Computed values

At the r2SCAN+rVV10 level, P4/nmm PrSF(001) on P63/mmc WS2(0001) shows an ideal work of separation (W<sub>sep</sub>) of 0.292 J/m^2, a shortest film–substrate distance of 3.45 angstrom and a dipole potential step across the interface of -0.0967 eV.

At the r2SCAN+rVV10 level, cubic Rb<sub>2</sub>Te (111) on a tetragonal KAlF<sub>4</sub> (001) substrate shows an ideal work of separation (W<sub>sep</sub>) of 0.382 J/m^2, a shortest film–substrate distance of 2.75 angstrom and a dipole potential step across the interface of 1.66 eV.